Calculated properties

Formula, System, Method, Remark, Energy of the transition state relative to the neutral site alone and HCl in the gas [eV]
normal Si-Si linkage near the interface of Si-lattice-matched strained Si0.5Ge0.5(001) with SiO2, "1.6 Å into the Si0.5Ge0.5 from interface 1, total charge 0, reaction: Si-Si + HCl → Si-Cl + H-Si", r2SCAN+rVV10, "one path at one site in one model; more than one step, with one saddle converged; not checked against measurements", 1.54